First-principles data

r²SCAN on r²SCAN+rVV10 geometries gives a surface Zr atom (bonded to 6 O, and to Cl of the adsorbate; 1.1 Å below the adsorbate-free surface's top heavy atom; one of 2 alike) beside intact adsorbed SiHCl3 on bare, unpassivated (-111) surface of the monoclinic polymorph of ZrO2 (surface coverage 0.75 nm⁻²) (remark: at best metastable, as a reacted form is lower) a Q_Bader of Zr (ground state) of 2.63 e, a QTAIM charge of Zr in the presence of the core hole, including the hole's charge of 2.68 e and a peak-to-peak variation of the initial-state zirconium 3d5/2 shift among like atoms of 0.25 eV.